First-principles data

[r²SCAN on r²SCAN+rVV10 geometries] bare non-crystalline Al2O3, Al atom (bonded to 2 C and Cl, and to O of the surface) of intact adsorbed AlMe2Cl, surface concentration Γ = 0.90 nm⁻² (remark: one small patch, and a learned potential made the glass; at best metastable, as a reacted form is lower): Bader charge of Al (ground state) = 2.32 e, Bader charge of Al (with the core hole, counting its charge) = 2.45 e, adsorbate's gain of Bader electrons with the core hole (which overstates the charge transfer) = 0.15
[r2SCAN] aluminium nitride (AlN), As at the Al position, charge +2, atom: Al with 4 N at 1.86 to 1.97 Å, 3.2 Å from the defect: Bader charge of Al (ground state) = 2.40 e, change in the Bader charge of Al (from the perfect crystal) = 0.00 e